First-principles data

Cr3SnC [Pm-3m, No. 221] by r2SCAN → V/N 13.6 A^3/atom
Ba2Mg3Sn2 [Cmcm] by r2SCAN → enthalpy of formation -0.55 eV atom⁻¹
NaCoO2(110) surface [Pna2_1, No. 33] by r2SCAN (remark: may be polar) → surface energy σ 0.64 J/m²
Ga4SnSb2Se [I-42m, No. 121] by r2SCAN+rVV10 → shear modulus 31 GPa, tensile modulus 79 GPa
Sr3TaO5 [R3, No. 146] by r2SCAN → maximum local moment m_max 0.15 μB, magnetisation μ0M 0.00 T, ferromagnetic stabilization energy relative to the lowest competing magnetic order -3 meV per magnetic atom
Cu3HfO5 [P21] by r2SCAN → ρ 7.71 g/cm^3, formation energy with respect to competing phases 38 meV/atom, atomisation energy per atom 5.33 eV atom⁻¹
Ni2Pd6Te [Immm, No. 71] by r2SCAN → ρ 10.90 g/cm^3, atomisation energy per atom 4.07 eV atom⁻¹, D(EF) 0.659 per eV per atom
Th5IrGa3P3 [P3m1, No. 156] by r2SCAN → total magnetic moment per atom 0.00 μB/atom
AgVI3 [R3c, No. 161] by r2SCAN+U+rVV10 → ρ 5.80 g/cm^3, formation energy with respect to competing phases 78 meV/atom
CaHg3As6O18Br2 [P1, No. 1] by r2SCAN → shear modulus 24 GPa, tensile modulus 60 GPa
W4B6O15 [R3, No. 146] by r2SCAN+U → shear modulus 37 GPa, tensile modulus 93 GPa
Li12La3As7(001) surface [P1, No. 1] by r2SCAN → surface energy σ 0.51 J/m²
AgHf2Se4 [P2/m] by r2SCAN+rVV10 → V/N 23.8 A^3/atom
NaAsN2 [I-42d], (112) surface by r2SCAN (remark: may be polar) → surface energy σ 1.88 J/m²
Na2Mn9SiO12 [P3m1, No. 156] by r2SCAN+U (remark: the magnetic order is undecided) → total magnetic moment per atom 0.21 μB/atom
Fe2O2(OH) [P1, No. 1] by r2SCAN+U+rVV10 → V/N 10.5 A^3/atom